Simulation summary

amorphous Al2O3 with 7.2 F per nm², Cl atom (bonded to B) of intact adsorbed BCl3, coverage 0.90 per nm² / r2SCAN ΔSCF on r2SCAN+rVV10 geometries (remark: not checked against measurements; one small patch, and a learned potential made the glass; the surface is metastable, as it has a lower form; partly dissociated, with a bond stretched by over 18%; at best metastable, as a reacted form is lower; a bond of the surface opens) / Cl 2p3/2 CLS vs. B-bonded Cl in gas-phase BCl3 -1.28 eV / initial-state component of the Cl 2p3/2 binding energy shift with respect to Cl bound to B in gaseous BCl3 -0.54 eV / core-hole screening part of the Cl 2p3/2 CLS relative to Cl bonded to B in an isolated BCl3 molecule -0.74 eV
SiO2(101) (α-cristobalite, single SiOH: 4.9 nm⁻²), Cl atom (in Cl3HfMgO; bonded to Hf; accepting an H bond from O; one of 2 alike) of the adsorbed product of the step Mg-O-H* + HfCl4 → Mg-O-HfCl3* + HCl (earlier: MgCp2 binds at O-H and loses Cp as CpH, then H2O replaces the grafted group's Cp with OH, releasing CpH), adsorption density 0.61 nm⁻² / HSE06 ΔSCF on r2SCAN+rVV10 geometries (remark: not checked against measurements; the product may have lower forms) / Cl 2p3/2 CLS vs. Hf-bonded Cl in gas-phase HfCl4 -1.01 eV
bare Ir(111) slab, Cl atom (bonded to 3 Ir of the surface; one of 2 alike) of reacted SOCl2 (split into OS (on Ir) and 2 × Cl (on Ir)), adsorption density 0.98 nm⁻² / RPBE ΔSCF on r2SCAN+rVV10 geometries (remark: not checked against measurements; other products may be lower) / Cl 2p3/2 core-level shift (CLS) from Cl bound to S in gas-phase SOCl2 after conversion to the vacuum scale by adding the adsorbate-free surface's work function -2.19 eV
bare Si(100) p(2×2) surface with tilted dimers, Cl atom (in Cl2OW; bonded to W; one of 2 alike) of reacted WOCl4 (split into Cl2OW (on Si) and 2 × Cl (on Si)), adsorption density 0.85 nm⁻² / PBEsol ΔSCF on r2SCAN+rVV10 geometries (remark: not checked against measurements; other products may be lower; less sure, as electrons probably drifted into a level that the hole pulls down) / Cl 2p3/2 CLS vs. W-bonded Cl in gas-phase WOCl4 -1.56 eV
pristine (-111) facet of m-HfO2, Cl atom (bonded to Hf of the surface) of the adsorbed product of the step HfCl3* → HfCl2* + Cl* (earlier: HfCl4 dissociates at its bond to Cl), adsorption density 0.76 nm⁻² / HSE06 ΔSCF on r2SCAN+rVV10 geometries (remark: not checked against measurements; the product may have lower forms) / Cl 2p3/2 CLS vs. Hf-bonded Cl in gas-phase HfCl4 -3.44 eV
Ru(0001) slab with an ordered (2×2) overlayer of O adatoms in threefold hcp positions (¼ monolayer), Cl atom (bonded to 3 Ru of the surface; one of 2 alike) of reacted PCl3 (split into ClP (on O and Ru) and 2 × Cl (on Ru)), adsorption density 0.99 nm⁻² / r2SCAN ΔSCF on r2SCAN+rVV10 geometries (remark: not checked against measurements; other products may be lower) / Cl 2p3/2 core-level shift (CLS) from Cl bound to P in gas-phase PCl3 after conversion to the vacuum scale by adding the adsorbate-free surface's work function -2.76 eV / initial-state contribution to the Cl 2p3/2 core-level shift relative to Cl bonded to P in gas-phase PCl3, with the work function of the adsorbate-free surface added 0.39 eV / final-state effect on the Cl 2p3/2 core-electron binding energy shift from Cl bonded to P in gaseous PCl3, with energy scales aligned by adding the adsorbate-free surface's work function -3.15 eV